First-principles data

Task: estimate the HISS result for the N_O defect in amorphous Ga2O3 (O site, first coordination shell in the undefected structure: 3 Ga at 1.86, 1.86, 1.91 Å) (remark: a learned potential made the glass; not checked against measurements, and a related check on crystals missed; a single hole may be bound too weakly; one site in one model; includes a lasting rearrangement of the glass).
Answer: transition level below conduction band (+1/0) 1.17 eV and transition level above valence band (+1/0) 3.56 eV

Q: What does hybrid DFT (HSE06) give for the N_O defect in amorphous InGaZnO4 (O site with Ga–O = 1.82 Å, Zn–O = 2.01 Å and In–O = 2.11 Å before defect formation) (remark: a learned potential made the glass; not checked against measurements, and a related check on crystals missed; a single hole may be bound too weakly; one site in one model)?
A: The transition level below conduction band (+1/0) is 0.66 eV, the transition level below conduction band (0/-1) is 1.25 eV, the transition level above valence band (+1/0) is 1.69 eV and the transition level above valence band (0/-1) is 1.10 eV.

Q: What does hybrid DFT (HSE06) give for Cl on O's site in amorphous Ga-Zn oxide (Ga:Zn = 1:5) (mean over sites) (remark: a learned potential made the glass; not checked against measurements; some of its traps are shallow in r2SCAN, and may ionise in a larger cell)?
A: The transition level below conduction band (+1/-1) is -0.18 eV.

Q: What does hybrid DFT (HSE06) give for interstitial molecular O2 in amorphous In-Ga-Zn-O with In:Ga:Zn of 1:3:6 (cavity-adjacent site, triplet η¹-O2 on Zn when q = 0, r(Zn–O) = 2.43 Å, terminal O not metal-coordinated) (remark: a learned potential made the glass; not checked against measurements, and a related check on crystals missed; one site in one model)?
A: The transition level below conduction band (0/-2) is 0.63 eV, the transition level below conduction band (0/-1) is 0.96 eV and the transition level below conduction band (-1/-2) is 0.30 eV.

Q: What does DFT (r2SCAN) give for N on O's site in amorphous In-Ga-Zn oxide (In:Ga:Zn = 2:2:1) (at an O site originally bonded to In at 2.12 Å, Zn at 2.13 Å, In at 2.19 Å, In at 2.25 Å) (remark: a learned potential made the glass; not checked against measurements, and a related check on crystals missed; the RPA puts such levels lower in energy; one site in one model)?
A: The transition level below conduction band (+1/-1) is 0.66 eV.

Task: estimate the HISS result for interstitial O in amorphous In-Ga oxide (In:Ga = 1:5) (at a site where it rests at charge 0 as a peroxide ion, with O bonded to Ga at 1.96 Å, Ga at 1.98 Å, and O bonded to In at 2.06 Å, In at 2.26 Å) (remark: a learned potential made the glass; not checked against measurements, and a related check on crystals missed; one site in one model).
Answer: transition level below conduction band (0/-2) 1.89 eV and transition level above valence band (0/-2) 2.15 eV

Task: estimate the dielectric-dependent range-separated hybrid r²SCAN result for the C-on-B substitutional defect paired with a neighbouring H adatom in unsupported monolayer h-BN (remark: the same atoms are lower as another defect; one charge is never the lowest in HSE06 (negative U); the conduction band edge is a weakly bound state; such values missed their lab check).
Answer: transition level below conduction band (+2/+1) 6.91 eV

Task: estimate the hybrid DFT (HSE06) result for the N dopant at the O site of amorphous In-Ga-O with cation ratio In:Ga = 2:1 (in place of an O atom that was bonded to two Ga (1.87, 1.89 Å) and two In (2.41, 2.47 Å)) (remark: a learned potential made the glass; not checked against measurements, and a related check on crystals missed; the RPA puts such levels lower in energy; one site in one model).
Answer: transition level below conduction band (+1/-1) 1.30 eV

Q: What does DFT (r2SCAN) give for the N dopant at the O site of amorphous In-Ga-O with cation ratio In:Ga = 3:1 (O site with Ga–O = 1.95 Å and In–O = 2.14, 2.26, 2.45 Å before defect formation) (remark: a learned potential made the glass; not checked against measurements, and a related check on crystals missed; a single hole may be bound too weakly; one site in one model)?
A: The transition level below conduction band (+1/0) is 0.48 eV, the transition level below conduction band (0/-1) is 0.50 eV, the transition level above valence band (+1/0) is 0.79 eV and the transition level above valence band (0/-1) is 0.77 eV.

Q: What does DFT (r2SCAN) give for the N dopant at the O site of amorphous Ga-Zn-O with cation ratio Ga:Zn = 1:2 (O site with Ga–O = 1.92 Å and Zn–O = 1.96, 1.99, 2.09 Å before defect formation) (remark: a learned potential made the glass; not checked against measurements, and a related check on crystals missed; the RPA puts such levels lower in energy; one site in one model)?
A: The transition level below conduction band (+1/-1) is 1.15 eV.

Q: What does HISS give for hydrogen interstitial defect in amorphous In-Ga-Zn oxide of metal composition In:Ga:Zn = 5:1:3 (site-averaged) (remark: a learned potential made the glass; not checked against measurements; some of its traps are shallow in r2SCAN, and may ionise in a larger cell)?
A: The transition level below conduction band (+1/-1) is -0.69 eV and the transition level below conduction band (+1/-1, after any downhill hop at each charge) is -0.72 eV.

Q: What does DFT (r2SCAN) give for the N dopant at the O site of amorphous Ga-Zn-O with cation ratio Ga:Zn = 1:1 (3-fold O site, pre-defect distances 1.83/1.88 Å to Ga and 1.99 Å to Zn) (remark: a learned potential made the glass; not checked against measurements, and a related check on crystals missed; a single hole may be bound too weakly; one site in one model)?
A: The transition level below conduction band (+1/0) is 1.28 eV, the transition level below conduction band (0/-1) is 0.79 eV, the transition level above valence band (+1/0) is 0.49 eV and the transition level above valence band (0/-1) is 0.98 eV.

Q: What does HISS give for fluorine substituting for oxygen in amorphous indium gallium zinc oxide (In:Ga:Zn = 3:1:1) (O site with bonds of 1.86 Å to Ga, 2.06 Å to Zn, and 2.34 and 2.48 Å to In before substitution) (remark: a learned potential made the glass; not checked against measurements; one site in one model)?
A: The transition level below conduction band (+1/-1) is -0.95 eV.

Q: What does DFT (r2SCAN) give for the F dopant at the O site of amorphous Ga-Zn-O with cation ratio Ga:Zn = 2:1 (3-fold O site, pre-defect distances 1.81/1.88 Å to Ga and 1.99 Å to Zn) (remark: a learned potential made the glass; not checked against measurements; one site in one model)?
A: The transition level below conduction band (+1/-1) is -0.27 eV.

Task: estimate the HSE06 (relaxed in HSE06) result for an interstitial O2 molecule in amorphous In-Ga-Zn oxide (In:Ga:Zn = 10:1:1) (at a site beside a void where it rests at charge 0 as a triplet O2 molecule, with O bonded to In at 2.61 Å, and O bonded to Zn at 2.40 Å) (remark: a learned potential made the glass; not checked against measurements, and a related check on crystals missed; one site in one model).
Answer: transition level below conduction band (0/-2) 0.51 eV, transition level below conduction band (0/-1) 0.62 eV and transition level below conduction band (-1/-2) 0.41 eV

Task: estimate the hybrid DFT (HSE06) result for an O vacancy with one H inside, in amorphous InZnO (cation ratio In:Zn = 1:3) (site-averaged (3 sites), 4 Zn around each site) (remark: a learned potential made the glass; not checked against measurements; the RPA puts such levels lower in energy; some of its traps are shallow in r2SCAN, and may ionise in a larger cell).
Answer: transition level below conduction band (+1/-1) -0.85 eV and transition level below conduction band (+1/-1, after any downhill hop at each charge) -1.04 eV

Q: What does DFT (r2SCAN) give for self-trapped holes (a peroxide at charge +2) in amorphous In-Ga-Zn oxide (In:Ga:Zn = 2:1:2) (on atoms within a few Å of an O site at the top of the valence band, originally bonded to Zn at 1.97 Å, Zn at 2.01 Å, In at 2.12 Å, In at 2.15 Å) (remark: a learned potential made the glass; not checked against measurements, and a related check on crystals missed; one site in one model; the holes would rather be in the valence band)?
A: The transition level below conduction band (+2/0) is 1.68 eV and the transition level above valence band (+2/0) is -0.47 eV.

Q: What does HISS give for F on O's site in amorphous In-Zn oxide (In:Zn = 5:1) (at an O site originally bonded to In at 2.06 Å, In at 2.13 Å, In at 2.24 Å) (remark: a learned potential made the glass; not checked against measurements; one site in one model)?
A: The transition level below conduction band (+1/-1) is -1.41 eV.

Q: What does DFT (r2SCAN) give for self-trapped holes (a peroxide at charge +2) in amorphous In-Zn oxide (In:Zn = 1:5) (on atoms within a few Å of an O site at the top of the valence band, originally bonded to Zn at 1.97 Å, Zn at 1.98 Å, Zn at 2.09 Å, In at 2.10 Å) (remark: a learned potential made the glass; not checked against measurements, and a related check on crystals missed; one site in one model; the holes would rather be in the valence band)?
A: The transition level below conduction band (+2/0) is 1.23 eV and the transition level above valence band (+2/0) is -0.24 eV.

Task: estimate the DFT (r2SCAN) result for fluorine substituting for oxygen in amorphous indium gallium zinc oxide (In:Ga:Zn = 3:2:1) (3-fold O site, pre-defect distances 1.86/1.95 Å to Ga and 2.15 Å to In) (remark: a learned potential made the glass; not checked against measurements; one site in one model; includes a lasting rearrangement of the glass).
Answer: transition level below conduction band (+1/-1) -1.09 eV

Task: estimate the hybrid DFT (HSE06) result for interstitial O in amorphous In-Ga-Zn oxide (In:Ga:Zn = 1:1:2) (at a site where it rests at charge 0 as a peroxide ion, with O bonded to Ga at 1.94 Å, Zn at 1.98 Å, Zn at 2.24 Å, and O bonded to Zn at 2.09 Å, Zn at 2.22 Å) (remark: a learned potential made the glass; not checked against measurements, and a related check on crystals missed; the RPA puts such levels lower in energy; one site in one model).
Answer: transition level below conduction band (0/-2) 1.11 eV

Task: estimate the hybrid DFT (HSE06) result for an O vacancy in amorphous In-Ga oxide (In:Ga = 1:1) (180-atom sample no. 8) (remark: a learned potential made the glass; not checked against measurements; the RPA puts such levels lower in energy; corrected for the glass's own relaxation).
Answer: transition level below conduction band (+2/0, between each charge's most stable site) -0.31 eV

Q: What does HSE06 (relaxed in HSE06) give for the N dopant at the O site of amorphous In-Zn-O with cation ratio In:Zn = 1:2 (in place of an O atom that was bonded to two Zn (2.02, 2.04 Å) and two In (2.09, 2.16 Å)) (remark: a learned potential made the glass; not checked against measurements, and a related check on crystals missed; the RPA puts such levels lower in energy; one site in one model)?
A: The transition level below conduction band (+1/-1) is 0.45 eV.

Q: What does hybrid DFT (HSE06) give for interstitial O in amorphous In-Ga-Zn oxide (In:Ga:Zn = 1:4:1) (at a site where it rests at charge 0 as a peroxide ion, with O bonded to Ga at 2.06 Å, In at 2.26 Å, Zn at 2.29 Å, and O bonded to Ga at 1.97 Å, In at 2.17 Å) (remark: a learned potential made the glass; not checked against measurements, and a related check on crystals missed; the RPA puts such levels lower in energy; one site in one model)?
A: The transition level below conduction band (0/-2) is 1.13 eV.